Q: What does PBE+D3(BJ) give for a sheet of SrFI [P4/nmm] (2 layers)?
A: The valence band maximum below the vacuum level is 6.69 eV.

Q: What does PBE give for Pb(In) in indium(III) sulfide [R3̄c] (1 in 12)?
A: The calculated max. energy gap near EF is 0.215 eV and the calculated E_LUMO − E_HOMO is 0.000 eV.
When undoped In2S3 (β, I41/amd) is measured, the band gap is 2.0 eV.

Q: What does PBE give for the α-tin(110) surface [Fd3̄m] (9.4 Å film, hydrogen-capped)?
A: The valence band maximum below the vacuum level is 4.59 eV.

Task: estimate the LDA result for the LiBi(110) surface [P4/mmm] (11.8 Å film) (remark: doubtful: it includes the strain energy of another functional's geometry).
Answer: γ_surf 0.53 J/m2

Q: What does MACE-MPA-0 (machine-learned potential) give for K3TaNbSbO9 [Amm2]?
A: The cell volume per atom is 13.1 Å^3/atom.

Q: What does SevenNet-l3i5 (machine-learned potential) give for the (11-20) surface of CdMnSSe [R3m] (5.7 Å film) (remark: not the ground state)?
A: The γ_surf is 0.46 J/m2.

Task: estimate the PET-OMAD-S (machine-learned potential) result for neutral v(O) in ruthenium(IV) oxide [P4₂/mnm] (24-atom cell, Ru-rich).
Answer: E_form 2.06 eV

Task: estimate the PBE result for the TaNbP₂(112̄0) surface [P6̄m2] (9.9 Å film) (remark: doubtful: it includes the strain energy of another functional's geometry).
Answer: γ_surf 2.47 J/m2

Task: estimate the PBE result for CaGa4O7 [C2/c].
Answer: a-axis length 13.29 angstrom, unit-cell parameter b 9.233 angstrom and unit-cell edge length c 5.688 angstrom

Task: estimate the MACE-MPA-0 (machine-learned potential) result for AgAlSeS [I212121].
Answer: bulk modulus B 53 GPa

Task: estimate the PBEsol result for the PtGa₄(110) surface [Ccce] (7.6 Å film) (remark: doubtful).
Answer: electronic density of states near the Fermi level (within about 0.2 eV) 0.398 states/eV per atom

Q: What does vdW-DF-cx give for Si3Ge2C3 [Fmm2] (remark: doubtful: it includes the strain energy of another functional's geometry)?
A: The formation energy from the elements is 0.32 eV atom⁻¹.